Simulation summary

Q: What does r2SCAN meta-GGA give for a Zn atom (bonded to 4 O; 3.27 Å from the defect) at an O vacancy (charge +2; the missing O was bonded to 1 In and 2 Ga; nearest metals In at 2.5 Å, Ga at 2.6 Å, Ga at 2.8 Å, Zn at 3.3 Å and Zn at 3.3 Å) in amorphous InGaZnO4 of low density (4.75 g/cm³) (remark: not checked against measurements; a learned potential made the glass; without the cell's charged background, about 0.2 eV higher per unit of positive charge; with the core hole its sign may differ)?
A: The initial-state Zn 1s binding-energy shift (relative to its element's mean in the defect-free film) is 0.40 eV and the initial-state Zn 1s binding-energy shift (relative to the same atom without the defect) is 0.32 eV.